First-principles data

[r2SCAN+rVV10, with independent particles] Ta5Se8 (#194), gap: HSE06: thickness needed to block 193 nm light to OD 3 = 49 nm, n_film(193 nm) = 2.29, Im(ñ) of the film at 193 nm = 2.13
[r2SCAN, with independent particles] BaLaIr3Ge5 (#99), gap: HSE06: thickness needed to block 193 nm light to OD 3 = 51 nm, n_film(193 nm) = 1.83, Im(ñ) of the film at 193 nm = 2.08
[PBEsol, with independent particles] Ir2Pt4InSn (#123), gap: HSE06: thickness needed to block 193 nm light to OD 3 = 59 nm, n_film(193 nm) = 2.03, Im(ñ) of the film at 193 nm = 1.77
[r2SCAN, with independent particles] Hf2RhIr (#63), gap: HSE06: thickness needed to block 193 nm light to OD 3 = 42 nm, n_film(193 nm) = 1.87, Im(ñ) of the film at 193 nm = 2.50
[r2SCAN, with independent particles] dititanium oxide (Ti2O) (#136), gap: HSE06: thickness needed to block 193 nm light to OD 3 = 79 nm, n_film(193 nm) = 0.59, Im(ñ) of the film at 193 nm = 1.48
[r2SCAN, with independent particles] BaOs2As2 (#139), gap: HSE06: thickness needed to block 193 nm light to OD 3 = 59 nm, n_film(193 nm) = 2.09, Im(ñ) of the film at 193 nm = 1.77
[r2SCAN, with independent particles] PrRu4B4 (P42/n), gap: HSE06: thickness needed to block 193 nm light to OD 3 = 52 nm, n_film(193 nm) = 1.81, Im(ñ) of the film at 193 nm = 2.04
[r2SCAN, with independent particles] CsBa2Pd2Si15 (R3), gap: HSE06: thickness needed to block 193 nm light to OD 3 = 47 nm, n_film(193 nm) = 1.00, Im(ñ) of the film at 193 nm = 2.38
[r2SCAN with the gap of HSE06, with independent particles] CsCaInS3 (#63), gap: HSE06: thickness needed to block 193 nm light to OD 3 = 75 nm, n_film(193 nm) = 2.45, Im(ñ) of the film at 193 nm = 1.38
[PBEsol, with independent particles] CaIr4B4 (P42/n), gap: HSE06: thickness needed to block 193 nm light to OD 3 = 57 nm, n_film(193 nm) = 1.86, Im(ñ) of the film at 193 nm = 1.87
[PBEsol, with independent particles] Mo2SiAs (#187), gap: HSE06: thickness needed to block 193 nm light to OD 3 = 38 nm, n_film(193 nm) = 2.75, Im(ñ) of the film at 193 nm = 2.67
[r2SCAN with the gap of HSE06, with independent particles] MnCoSi4 (#64), gap: HSE06: thickness needed to block 193 nm light to OD 3 = 33 nm, n_film(193 nm) = 2.79, Im(ñ) of the film at 193 nm = 3.03
[r2SCAN, with independent particles] CrMn4Cu2Al5Si6 (#99), gap: HSE06: thickness needed to block 193 nm light to OD 3 = 35 nm, n_film(193 nm) = 1.97, Im(ñ) of the film at 193 nm = 2.99
[PBEsol, with independent particles] Ir2HfGa (#139), gap: HSE06: thickness needed to block 193 nm light to OD 3 = 38 nm, n_film(193 nm) = 1.93, Im(ñ) of the film at 193 nm = 2.74
[r2SCAN with the gap of HSE06, with independent particles] Zr2O3S (#129), gap: HSE06: thickness needed to block 193 nm light to OD 3 = 59 nm, n_film(193 nm) = 2.67, Im(ñ) of the film at 193 nm = 1.73
[r2SCAN with the gap of HSE06, with independent particles] Ba9Pb16Zr6Ti2O25Se2S14 (#42), gap: HSE06: thickness needed to block 193 nm light to OD 3 = 85 nm, n_film(193 nm) = 1.54, Im(ñ) of the film at 193 nm = 1.27
[r2SCAN, with independent particles] Hf3Bi (#82), gap: HSE06: thickness needed to block 193 nm light to OD 3 = 45 nm, n_film(193 nm) = 1.84, Im(ñ) of the film at 193 nm = 2.35
[r2SCAN+U with the gap of HSE06, with independent particles] MoO3 (R3c), gap: HSE06: thickness needed to block 193 nm light to OD 3 = 53 nm, n_film(193 nm) = 1.40, Im(ñ) of the film at 193 nm = 2.06
[r2SCAN, with independent particles] Hf18Rh2Bi7 (#189), gap: HSE06: thickness needed to block 193 nm light to OD 3 = 45 nm, n_film(193 nm) = 1.85, Im(ñ) of the film at 193 nm = 2.35
[PBEsol, with independent particles] Ta6Nb4O7 (#123), gap: HSE06: thickness needed to block 193 nm light to OD 3 = 49 nm, n_film(193 nm) = 1.56, Im(ñ) of the film at 193 nm = 2.19
[r2SCAN, with independent particles] SrGe3Si4 (#166), gap: HSE06: thickness needed to block 193 nm light to OD 3 = 44 nm, n_film(193 nm) = 0.99, Im(ñ) of the film at 193 nm = 2.55
[PBEsol, with independent particles] β-Ta3Ge, gap: HSE06: thickness needed to block 193 nm light to OD 3 = 43 nm, n_film(193 nm) = 2.19, Im(ñ) of the film at 193 nm = 2.42
[r2SCAN, with independent particles] Sc4Hf2Tc3Al3 (P-3m1), gap: HSE06: thickness needed to block 193 nm light to OD 3 = 49 nm, n_film(193 nm) = 1.22, Im(ñ) of the film at 193 nm = 2.27
[r2SCAN with the gap of HSE06, with independent particles] CsTi2SbO6 (#146), gap: HSE06: thickness needed to block 193 nm light to OD 3 = 87 nm, n_film(193 nm) = 2.31, Im(ñ) of the film at 193 nm = 1.19
[r2SCAN with the gap of HSE06, with independent particles] Ca3Mg2Al4Si4P2 (#12), gap: HSE06: thickness needed to block 193 nm light to OD 3 = 45 nm, n_film(193 nm) = 1.00, Im(ñ) of the film at 193 nm = 2.48
[r2SCAN, with independent particles] Re3H (#167), gap: HSE06: thickness needed to block 193 nm light to OD 3 = 34 nm, n_film(193 nm) = 1.46, Im(ñ) of the film at 193 nm = 3.11